Zr5Al2Sn in Fmmm, Sc substituting for Zr (14-fold site), 1 in 20 | r2SCAN+SOC | density of states within about 0.4 eV of the Fermi energy 1.094 states/eV per atom
Ca2CuN2 in No. 139, Cd dopant on a Cu site (Cd_Cu), site fraction 1/9 | HISS | density of states within about 0.4 eV of the Fermi energy 0.321 states/eV per atom
CGe3Y5 in No. 193, Sn dopant on a Ge site (Sn_Ge), Sn doping level: 8.33% | r2SCAN+D3(BJ)-ATM | density of states within about 0.4 eV of the Fermi energy 0.454 states/eV per atom
ScNi4Cu in F-43m, neutral Sc-on-Cu antisite, 24-atom cell | r2SCAN meta-GGA | density of states within about 0.4 eV of the Fermi energy 0.797 states/eV per atom
AgCu2Mg3 in No. 123 | optB88-vdW | density of states within about 0.4 eV of the Fermi energy 0.301 states/eV per atom
TaW2Mo in Pmmm, neutral W vacancy (next to 4 Ta and 4 W), 32-atom cell | optB88-vdW | density of states within about 0.4 eV of the Fermi energy 0.583 states/eV per atom
Zr3Co8In in P3m1 | SOGGA11 | density of states within about 0.4 eV of the Fermi energy 1.329 states/eV per atom | spin polarisation near the Fermi level -15.66 % | max. atomic spin moment m_s 0.541 Bohr magnetons
AgS2SeY4 in No. 10 | DFT (PBEsol) | density of states within about 0.4 eV of the Fermi energy 0.521 states/eV per atom
Ti3W in No. 63 | r2SCAN meta-GGA | density of states within about 0.4 eV of the Fermi energy 1.422 states/eV per atom
CrRhTi2 in No. 123, neutral Ti antisite on the Rh site (Ti_Rh), 32 atoms per supercell | WC | density of states within about 0.4 eV of the Fermi energy 0.930 states/eV per atom
MoN3W2 in No. 5 | DFT (PBEsol) | density of states within about 0.4 eV of the Fermi energy 0.530 states/eV per atom
Sn2Sr3Zn2 in No. 71, neutral Sn self-interstitial (Sn_i), 35 atoms per supercell | optB86b-vdW | density of states within about 0.4 eV of the Fermi energy 0.478 states/eV per atom